HSE predicts that a neutral vacant barium site in Ga<sub>2</sub>Mg<sub>5</sub>Ba (Immm) (simulation box of 32 atoms) has a DOS within ~0.4 eV of E<sub>F</sub> of 0.369 states/eV per atom.

HSE predicts that GaNiTlF<sub>6</sub>(11-20) (P312) (7.8 Å thick) has a CBM depth below vacuum of 2.99 eV.

mBEEF predicts that Pd substituting for Ag in AgAl7 (Fm-3m) (1 in 4) (remark: doubtful: it includes the strain energy of another functional's geometry) has a ΔE<sub>sub</sub> of -1.84 eV.

HSE predicts that a neutral vacant germanium site (site 1 of 7) in Ge<sub>7</sub>S<sub>2</sub>Te<sub>5</sub> (Cm) (simulation box of 56 atoms) has a theoretical width of the largest electronic gap close to E<sub>F</sub> of 0.652 eV and a theoretical energy gap between occupied and unoccupied states of 0.000 eV.

DFT-LDA predicts that Al<sub>4</sub>ZnAs<sub>4</sub>Se (R3m) (remark: doubtful) has a m<sub>e</sub>* of 0.11 m_e.

r²SCAN predicts that a neutral vacant hafnium site (site 2 of 4) in TaHf<sub>4</sub>C<sub>3</sub>N<sub>2</sub> (Cm) (simulation box of 30 atoms) has a DOS within ~0.4 eV of E<sub>F</sub> of 0.183 states/eV per atom.

HSE predicts that an isolated sheet of zinc molybdate (ZnMoO<sub>4</sub>) (C2/c) (2L) has a theoretical band gap of 4.22 eV. In experiments on bulk ZnMoO4 (wolframite, P2/c), the band gap is 3.22 eV.

GGA-PBEsol gives Zr<sub>4</sub>CN<sub>3</sub>(11-20) (P-3m1) (8.0 Å thick) a DOS within ~0.2 eV of E<sub>F</sub> of 0.595 states/eV per atom.

GW (G0W0@r2SCAN) predicts that InSiTe<sub>3</sub> (P-31m) has a theoretical lowest direct band-gap energy E<sub>dir</sub> of 1.340 eV.

r2SCAN+D3(BJ)-ATM gives Ba2ThCu2Se5(010) surface (C2/m, monoclinic) (8.4 Å slab) a CBM depth below vacuum of 2.94 eV.

GGA-PBEsol gives Ga<sub>2</sub>IrBa (R-3m) a cell volume per atom of 23.0 Å³/atom.

r²SCAN gives SnSrS<sub>2</sub>(010) (Cm) (5.9 Å thick) an ionisation energy of 3.99 eV.

r²SCAN predicts that the (001) surface of Ru2Ir3Co2 (C2/m) (15.6 Å film) has a vacuum work function of 5.35 eV.

GGA-PBEsol gives a neutral arsenic-on-gallium antisite (site 4 of 4) in ordered GaP<sub>0.875</sub>As<sub>0.125</sub> (Fmm2) (32-atom cell, μ<sub>i</sub> = μ<sub>i</sub>(pure element)) a defect formation enthalpy ΔH<sub>f</sub> of 2.44 eV.

HSE predicts that a neutral molybdenum-on-tungsten antisite (next to 8 W) in Mo<sub>2</sub>W<sub>5</sub>Ta (I4/mmm) (simulation box of 32 atoms) has a DOS within ~0.4 eV of E<sub>F</sub> of 0.335 states/eV per atom.

r2SCAN+rVV10 predicts that NbFeGe (Pnma) (remark: doubtful: it includes the strain energy of another functional's geometry) has an E<sub>form</sub> of -0.24 eV per atom.